Computed values

Crystal & Case & Theory & Remark & Bond dissociation energy at 0 K [eV] \\
\hline
the gas-phase dissociation InF3(PMe3) → InF3 + PMe3 & - & r²SCAN-D4//ωB97X-D3(BJ) & not checked against measurements & 1.68 \\
the gas-phase dissociation GeEt2Cl2 → GeEt2Cl + Cl & - & r²SCAN-D4//ωB97X-D3(BJ) & not checked against measurements & 4.24 \\
SnH(OH)₂ + H channel of gas-phase SnH₂(OH)₂ dissociation & - & B2GP-PLYP-D3(BJ)//ωB97X-D3(BJ) & not checked against measurements & 3.00 \\
IrCl₂ + Br channel of gas-phase IrCl₂Br dissociation & - & r²SCAN-D4//ωB97X-D3(BJ) & not checked against measurements & 2.29 \\
LaCl + Cl channel of gas-phase LaCl₂ dissociation & - & B2GP-PLYP-D3(BJ)//ωB97X-D3(BJ) & not checked against measurements; a ground state's spin is unsure & 5.24 \\
reaction SiCl₂(OH₂)(g) → SiCl₂(g) + H₂O(g) & - & CCSD(T)//ωB97X-D3(BJ) & not checked against measurements & 0.40 \\
SiClI₂ + I channel of gas-phase SiClI₃ dissociation & - & ωB97M-V//ωB97X-D3(BJ) & not checked against measurements & 2.87 \\
CF₂ClCF₂ + F channel of gas-phase C₂F₅Cl dissociation & parent molecule: chloropentafluoroethane & ωB97M-V//ωB97X-D3(BJ) & not checked against measurements & 5.32 \\